First-principles data

When Cs2Ac2SeS3 (space group Pm) (+1.6% uniaxial strain along [100], other dimensions held) is calculated with r2SCAN+D4, the orientationally averaged electronic relative permittivity εr,∞ is 4.170 and the mean long-wavelength refractive index is 2.042.
We ran r2SCAN meta-GGA on L12 PtPd₃ and found that its N(E) within ~0.2 eV of EF is 1.794 states/eV per atom.